First-principles data

- Cu5Hg2Ga [Fmmm, #69]: r²SCAN volume 14.2 Å3/atom
- Rh5Ge2Si [Pbam, #55], Si-site Zn, on 1 of 4 sublattice sites: r²SCAN near-Fermi-level density of states (DOS, window half-width ≈ 0.4 eV) 0.521 states/eV per atom
- Ti2Rh3Cu, thin film exposing the (10-10) face, roughly 7 Å in thickness, a {211} face of the cubic parent, outermost copper substituted with gold: HSEsol work function φ 4.32 eV
- Sr2RhZn [R3m, #160]: GGA-PBEsol elastic tensor component C13 9.87 GPa, elastic tensor component C33 26.71 GPa, elastic tensor component C44 5.12 GPa, VRH Poisson's ratio 0.326, speed of sound (longitudinal, polycrystalline) 2.956 km s⁻¹, transverse elastic wave velocity in the polycrystal 1.502 km s⁻¹
- Mg2YAs2, thin film exposing the (11-20) face, ≈11-Å-thick layer with the outermost Mg substituted by Al, indices in the ordered crystal's lattice basis: GGA-PBEsol mean nearest-neighbour (NN) spacing 2.678 Å, separation of the outermost nuclei along the surface normal 9.239 Å, distance from a substituted site to the nearest host atom in the film 2.703 Å
- orthorhombic Cu2ZnSiSe4, Cu-site Au, on 1 of 8 sublattice sites: mBEEF (remark: doubtful: it includes the strain energy of another functional's geometry) energy of substitution 0.73 eV
- MoIr5 [C2/m, #12]: MS-PBEl (remark: doubtful: it includes the strain energy of another functional's geometry) E_f -0.19 eV atom⁻¹
- TiMoGa [I4mm, #107], Ga-site Al, on 1 of 9 sublattice sites: r²SCAN energy of substitution 0.06 eV
- Pd5PtGe3 [Amm2]: r2SCAN+SOC near-Fermi-level density of states (DOS, window half-width ≈ 0.4 eV) 0.233 states/eV per atom, formation energy referenced to the P-62m phases of Pt2Ge and Pd2Ge -22.92 meV atom⁻¹
- Nb3WS8 [Cm, #8], Nb-site Ta (site 3 of 3), on 1 of 12 sublattice sites: rVV10 near-Fermi-level density of states (DOS, window half-width ≈ 0.4 eV) 0.554 states/eV per atom
- Au2Al [I41/amd, #141], (001) facet, t_film = 17.1 Å: LDA (remark: doubtful: it includes the strain energy of another functional's geometry) surface energy 0.79 J/m2
- wolframite InNbO4, Nb-site Bi, on 1 of 4 sublattice sites: HSE calculated largest E_g near the Fermi energy 3.670 eV, calculated electronic gap between occupied and empty levels 3.670 eV
- InCrFBr2 [P4/mmm, #123]: GGA-PBEsol near-Fermi-level density of states (DOS, window half-width ≈ 0.4 eV) 0.171 states/eV per atom, spin polarisation of the electronic states near the Fermi level 97.94 %, maximum local spin moment 3.191 μB
- 4H-BaRuO3 [P63/mmc], Fe substituting for Ru, 1 in 8: GGA-PBEsol (remark: doubtful) energy of substitution -0.81 eV
- CeSb [Fm-3m]: r²SCAN volume 34.0 Å3/atom
- Sc2FeC2 [C2/m, #12]: GGA-PBEsol bulk modulus K 143 GPa
- Bi2PoSe2 [R3m], sheet, 1 layer: HISS calculated E_gap 1.38 eV
- ordered RuGe0.5Si0.5 [Fm-3m, #225], neutral Ge-on-Ru antisite defect, 32-atom cell, μ_i = μ_i(pure element): GGA-PBEsol ΔE_f 4.03 eV
- La2Ni2O5 [P42/m]: r2SCAN+rVV10 (remark: doubtful) directionally averaged hole effective mass (harmonic mean) 7.480 m_e
- K2NaCdF6 [I4/m, #87], neutral missing F atom (4-fold site), 30 atoms/cell: r²SCAN (remark: doubtful: the average over energy may be far from the value at the Fermi level itself, and can even change the other way) near-Fermi-level density of states (DOS, window half-width ≈ 0.4 eV) 0.475 states/eV per atom
- AuIn3, thin film exposing the (100) face, ca. 10 Å thick, outermost indium exchanged for copper: HISS+SOC (remark: doubtful: the cells may differ in a second way, such as a distortion that only some of them made, so their differences needn't come from the stated change) near-Fermi-level density of states (DOS, window half-width ≈ 0.2 eV) 0.391 states/eV per atom
- BaFeCoP2 [I-4m2, #119], neutral missing Ba atom, 25-atom cell, μ_i = μ_i(pure element): r²SCAN ΔE_f 2.48 eV
- CuTiGe [P63mc], neutral Cu-on-Ge antisite, 36-atom cell: GGA-PBEsol near-Fermi-level density of states (DOS, window half-width ≈ 0.4 eV) 0.514 states/eV per atom
- RbPd2F5 [Imma, #74], neutral missing Pd atom (4-fold site), 32 atoms/cell: optB88-vdW near-Fermi-level density of states (DOS, window half-width ≈ 0.4 eV) 0.353 states/eV per atom